Calculated properties

rev-vdW-DF2 gives Al(iPr-amd)Cl adsorbed on Al-terminated θ-CuAl2(001) (iPr-amd: N,N'-diisopropylacetamidinate) a minimum Al-Al bond length between adsorbate and surface of 2.53 angstrom, a shortest interfacial C–Al bond, adsorbate C to surface Al of 2.09 angstrom, a shortest interfacial N–Al bond, adsorbate N to surface Al of 2.01 angstrom, a d(Al–C) in the adsorbate of 2.50 angstrom, a longest C-C bond length in the adsorbate of 1.53 angstrom and a d(Al–N) in the adsorbate of 1.96 angstrom.
rev-vdW-DF2 predicts that AlH2[MeC(NMe)2] on Al3Sc(111) with Al/Sc termination (Me-amd: N,N'-dimethylacetamidinate) (remark: some starts fell apart, so it may be short-lived) has a minimum Al-Al bond length between adsorbate and surface of 2.67 angstrom, a shortest interfacial Al–Sc bond, adsorbate Al to surface Sc of 2.92 angstrom, a shortest interfacial C–Sc bond, adsorbate C to surface Sc of 2.72 angstrom, a shortest interfacial H–Sc bond, adsorbate H to surface Sc of 2.02 angstrom, a shortest interfacial N–Al bond, adsorbate N to surface Al of 2.04 angstrom and a shortest interfacial N–Sc bond, adsorbate N to surface Sc of 2.42 angstrom.
rev-vdW-DF2 gives AlH(acac) adsorbed on Al-terminated RuAl(100) (acac: acetylacetonate) a minimum Al-Al bond length between adsorbate and surface of 2.62 angstrom, a shortest interfacial Al–Ru bond, adsorbate Al to surface Ru of 2.71 angstrom, a shortest interfacial O–Al bond, adsorbate O to surface Al of 1.85 angstrom, a shortest interfacial C–Al bond, adsorbate C to surface Al of 2.20 angstrom, a longest C-C bond length in the adsorbate of 1.52 angstrom and a d(Al–O) in the adsorbate of 1.87 angstrom.